Computed values

hexagonal Al₂NiPtTi₂ (space group P-6m2) / PBEsol / average volume per atom: 14 Å³/atom